Simulation summary

| Compound | System | Method | Remark | Mean Bader charge before the modification (surface Hf bonded to 3 F of the added atoms) [e] | Mean Bader charge after the modification (surface Hf bonded to 3 F of the added atoms) [e] | Mean length of the intact back bonds to F, O before the modification (surface Hf bonded to 3 F of the added atoms) [Å] | Mean length of the intact back bonds to F, O after the modification (surface Hf bonded to 3 F of the added atoms) [Å] |
|---|---|---|---|---|---|---|---|
| F-bearing a-HfO2 + 3.3 HF(ads)/nm² in a rearranged geometry | 1.20 nm² surface cell | r²SCAN+rVV10 | a rebuilt layer, which a real surface needn't reach; one patch of a glass that a learned potential made | 2.74 | 2.82 | 2.054 | 2.098 |